Simulation summary

Task: estimate the r2SCAN result for Pt$_2$Rh$_2$Zr$_7$ (Imm2, orthorhombic).
Answer: heat of formation -0.69 eV/atom

Task: estimate the r2SCAN+rVV10 result for C$_7$H$_5$O$_2$I (P2$_1$, monoclinic).
Answer: heat of formation -0.16 eV/atom

Q: What does r2SCAN give for LiO$_{24}$P$_6$SbSn$_3$ (R3, rhombohedral)?
A: The heat of formation is -2.19 eV/atom.

Task: estimate the r2SCAN result for Cu$_3$Sc$_2$ (Fdd2, orthorhombic).
Answer: heat of formation -0.20 eV/atom

Task: estimate the r2SCAN+U result for CoO$_3$Zn (C2/c, monoclinic).
Answer: heat of formation -1.19 eV/atom

Task: estimate the r2SCAN+rVV10 result for Br$_2$Cu (C2/m, monoclinic).
Answer: heat of formation -0.40 eV/atom
In the lab, Br2Cu (monoclinic, C2/m) shows a formation enthalpy of -141.8 kJ/mol, or -0.4899 eV/atom.

Q: What does r2SCAN give for Ga$_2$GeTa$_5$ (I4/mcm, tetragonal)?
A: The heat of formation is -0.34 eV/atom.

Q: What does r2SCAN give for Au$_2$Bi$_2$Pd$_3$ (C2/m, monoclinic)?
A: The heat of formation is -0.14 eV/atom.